Computed values

At the r2SCAN on HSE06 geometries level, the arsenic-fluorine pair (As_{Si}–F_{i}) in α-quartz silica (space group P3221, #154) (charge -1, spin 1/2, about C1 symmetry, nucleus: As with 4 O at 1.77 to 1.86 Å and 1 F at 1.84 Å, part of the defect and with the most spin) (remark: this charge is never the stable one; the isotropic part lacks core polarization; in a test radical the isotropic part was over 25% off the all-electron value) shows an isotropic hyperfine coupling to arsenic-75 of 4658 MHz and a ⁷⁵As anisotropic HFCC (A∥ − A_iso)/2 of 93.7 MHz. At the PBEsol on HSE06 geometries level, an arsenic atom occupying an aluminum lattice site in α-alumina (space group R-3c, #167) (charge -1, spin 1/2, about C3 symmetry, nucleus: As with 3 O at 1.98 Å, part of the defect and with the most spin) (remark: the isotropic part lacks core polarization; in a test radical the isotropic part was over 25% off the all-electron value) shows an isotropic hyperfine coupling to arsenic-75 of -195 MHz and a ⁷⁵As anisotropic HFCC (A∥ − A_iso)/2 of 309 MHz.